First-principles data

## vanadium(III) nitride (VN) [P-6m2, no. 187], interstitial Mo (Mo_i) diffusion
PBEsol on r2SCAN geometries results
remark: not checked against measurements
energy cost of the true interstitial over the most stable form, where it replaces a host atom on its site: 1.71 eV